Simulation summary

Crystal	Space group	System	Functional	Remark	Conduction-band effective mass [m0]	experiment
MgCdPb2O4	Pmm2, #25	-	LDA	-	0.68	-
Mg2Ga2O5	P63/mmc, #194	constrained to the Mg2In2O5 lattice	TASK	-	0.32	-
C9H11ClN2O	P-1, #2	external pressure of 0.5 GPa	optB88-vdW	doubtful	5.22	-
AuCuBi2O2Se2	P-4m2, #115	-	HSE06	-	0.20	-
CdTe	P42/mnm, #136	-	BLYP	-	0.07	CdTe (zincblende, F-43m): electron mass = 0.0963 m_e (band edge)
PdTl2F6	P-3m1, #164	-	LDA	-	2.18	-
C18H10Cl2	P-1, #2	external pressure of 6 GPa	rev-vdW-DF2	doubtful	3.79	-
C10H24P2O4	C2/m, #12	under uniaxial strain of -2% in the [001] direction	r²SCAN+D3(BJ)	-	2.13	-
ScLaSe3	P21/m, #11	-	HSE06	-	0.79	-
B5AlN4P2	R3	+0.5% biaxial strain in the (0001) plane	HSE06	-	0.70	-
Rb2CaMgSb2	P-4m2, #115	under uniaxial strain of -1% in the [001] direction	r2SCAN	-	0.19	-
GaBN2	P3m1	+2% biaxial strain in the (0001) plane	SCAN	-	0.32	-
PbMg5S4Se2	P3m1, #156	-	PBEsol	-	1.02	-
Li2ZnSiTe4	P1, #1	-	PBEsol	doubtful	0.51	-
Ba2ZnO3	Immm	+2% uniaxial strain along [100], other dimensions held	r2SCAN	-	0.62	-
CsHg2TlTe4	I222	-	HSE06	-	0.36	-